TaV₄Ni in Cmmm / DFT (PBEsol) / density of states within about 0.4 eV of the Fermi level: 1.172 states/eV per atom
CaTi₂Ga₄ in I4/mmm / DFT (r2SCAN) / density of states within about 0.4 eV of the Fermi level: 0.711 states/eV per atom / shear modulus (Hill average): 51.61 GPa / Young's modulus (Hill average): 129.7 GPa / elastic constant C11: 150.1 GPa / elastic constant C12: 64.70 GPa / elastic constant C13: 67.70 GPa
paramontroseite VO₂ / MS-B86bl / density of states within about 0.4 eV of the Fermi level: 0.382 states/eV per atom / spin polarisation near the Fermi level: 99.91 % / largest spin moment on one atom: 1.098 μB
ordered HfTa₀.₅Nb₀.₅C₂ in I4/mmm, neutral Hf vacancy (VHf), 32-site supercell / HISS / density of states within about 0.4 eV of the Fermi level: 0.180 states/eV per atom
EuZn₁₁ in I4₁/amd, substitutional Au on the Zn site (AuZn) (site 1 of 3), 1 out of 22 / DFT (r2SCAN) / density of states within about 0.4 eV of the Fermi level: 0.630 states/eV per atom / spin polarisation near the Fermi level: 69.32 % / net spin moment of the cell: 13.98 μB / largest spin moment on one atom: 6.864 μB
BaMgAgGa in R3m, neutral Ag vacancy (VAg), 32-site supercell / DFT (PBEsol) / density of states within about 0.4 eV of the Fermi level: 0.649 states/eV per atom
YPd₂Si₂ in I4/mmm / DFT (PBEsol) / density of states within about 0.4 eV of the Fermi level: 0.506 states/eV per atom
Ca2YPt9 in C2/m, Sc substituting for Ca, 1 in 6 / DFT (r2SCAN) / density of states within about 0.4 eV of the Fermi level: 0.609 states/eV per atom
Nb3Si2 in P4/mbm, Rh substituting for Si, 1 in 12 / r2SCAN+SOC / density of states within about 0.4 eV of the Fermi level: 0.476 states/eV per atom
Sr₅Ge₃ in I4/mcm / rVV10 / density of states within about 0.4 eV of the Fermi level: 0.563 states/eV per atom
PtPd₃Se₈ in C2/m, neutral Pt self-interstitial (Ptᵢ), 36-site supercell / hybrid DFT (HSE06) / density of states within about 0.4 eV of the Fermi level: 0.256 states/eV per atom
Ta₄VMoC₄ in P1̄, neutral Ta vacancy (Vac_Ta) (site 1 of 2), 30-site supercell / hybrid DFT (HSE06) / density of states within about 0.4 eV of the Fermi level: 0.295 states/eV per atom
AuCu₃Zn₄ in P4/mmm / r2SCAN+SOC / density of states within about 0.4 eV of the Fermi level: 0.240 states/eV per atom
Pt₂NiZn in P4/mmm, neutral Zn vacancy (VZn), 32-site supercell / MS1 / density of states within about 0.4 eV of the Fermi level: 0.612 states/eV per atom / spin polarisation near the Fermi level: -28.92 % / net spin moment of the cell: 10.71 μB / largest spin moment on one atom: 1.040 μB
CaPdGa₂Ge in I4mm, neutral B interstitial (Bᵢ), 25-site supercell / HSE03 / density of states within about 0.4 eV of the Fermi level: 0.211 states/eV per atom
Ba₈Pd₃P in R3̄m, neutral P-on-Pd antisite defect (PPd), 24-site supercell / DFT (PBEsol) / density of states within about 0.4 eV of the Fermi level: 0.825 states/eV per atom